DFT results

compound, space group, case, theory, remark, isotropic ⁹¹Zr hyperfine coupling a [MHz]
monoclinic ZrO2, P21/c, "vacancy of O next to a vacancy of Zr, charge -1, spin 1/2, on the O site with 3 Zr at a mean 2.09 Å, about C1 symmetry, nucleus: Zr with 7 O at 2.06 to 2.26 Å, 2.22 Å from the atom with the most spin", DD-PBE0 on HSE06 geometries, this charge is never the stable one; the isotropic part is numerically unsure by about 3 MHz; the isotropic part lacks core polarization, 10.6